Calculated properties

Within HSE06 on r2SCAN geometries, an In atom (bonded to 5 O; 2.54 Å from the defect) at interstitial H (charge +1; as a hydroxyl; nearest metals In at 2.5 Å, Zn at 2.6 Å, Zn at 2.8 Å, Ga at 2.9 Å and Zn at 3.2 Å) in amorphous InGaZnO4 of low density (5.53 g/cm³) (remark: such values missed their lab check, which had only other elements; a learned potential made the glass) is found to have a ¹¹⁵In nuclear quadrupole coupling constant (C_Q) of -190 MHz.